r²SCAN+rVV10 predicts that GeAs2Se4 (P42/m) has a volume of 29.2 Å³/atom. r²SCAN+U gives GeMoO5 (Cmcm) a bulk modulus of 217 GPa. HSE predicts that Rb2HfO2(O2) (C2/c) has a calculated band gap of 5.41 eV. r²SCAN predicts that VOsIrZn (P4/nmm) has a volume of 13.5 Å³/atom. HSE predicts that HgZn2O3 (Fdd2) has a formation energy of -1.04 eV/atom. r²SCAN predicts that K7CuTa8O24 (P4mm) has a shear modulus of 105 GPa and a Young's modulus of 265 GPa. the study of doping limits (r²SCAN, against HSE06's band edges) predicts that ThZnAsN (P4/nmm) has a p-type doping limit above the valence-band top of -0.14 eV and a n-type doping limit below the conduction-band bottom of 0.24 eV. r²SCAN gives Mn2Cr5SbO12 (P-3m1) a formation energy of -2.20 eV/atom. r²SCAN predicts that Ni3Si5P (Imm2) has a volume of 13.2 Å³/atom. r²SCAN gives Sr5Sn2IF (I4/mcm) a calculated band gap of 0.00 eV. r²SCAN gives Co4Al5Si (P3m1) a shear modulus of 96 GPa and a Young's modulus of 239 GPa. r²SCAN gives silver sulfide (Ag2S) (P212121) a density of 6.89 g/cm³, an energy above competing phases of 13 meV/atom and a cohesive energy of 3.01 eV/atom. As measured, Ag2S (P21/c) has a cohesive energy of 3.03 eV per atom (heats of formation). As measured, Ag2S (argentite/acanthite) has a density of 7.3 g/cm³.